DFT results

bare monoclinic HfO2(001), surface O atom (bonded to 2 Hf, and to Ga of the adsorbate; level with the adsorbate-free surface's top heavy atom) beside intact adsorbed GaEt3, coverage 0.95 per nm²
functional: r²SCAN on r²SCAN+rVV10 geometries
remark: the surface is metastable, as it has a lower form
Bader charge on O in the ground state: -1.32 e
Bader charge on core-ionised O, counting the hole's positive charge: -0.80 e

clean monoclinic ZrO$_2$(-111) slab, O atom (bonded to O, and to 2 Zr of the surface) of intact adsorbed O3, surface coverage 0.75 nm⁻²
functional: r²SCAN on r²SCAN+rVV10 geometries
Bader charge on O in the ground state: -0.64 e

amorphous Al2O3 with 7.2 OH per nm², surface O atom (bonded to 3 Al; accepting an H bond from N; 2.5 Å below the adsorbate-free surface's top heavy atom) beside reacted ZrCp(NMe2)3 (turned into C11H24N3Zr (with H from the slab, on O)), coverage 0.45 per nm²
functional: r²SCAN on r²SCAN+rVV10 geometries
remark: one small patch, and a learned potential made the glass; the surface is metastable, as it has a lower form; other products may be lower
Bader charge on O in the ground state: -1.62 e
Bader charge on core-ionised O, counting the hole's positive charge: -0.92 e

hydroxylated α-cristobalite SiO$_2$(101) (single silanols, 4.9 OH/nm²), O atom (in C2CoNO3; bonded to N; accepting an H bond from O) of the adsorbed product of the step Co(CO)3(NO) → Co(CO)2(NO)* + CO, surface coverage 0.61 nm⁻²
functional: r²SCAN on r²SCAN+rVV10 geometries
remark: the product may have lower forms
Bader charge on O in the ground state: -0.55 e
Bader charge on core-ionised O, counting the hole's positive charge: -0.42 e
Bader electron gain ΔN of the adsorbate in response to core ionization (overestimates the transferred charge): 0.13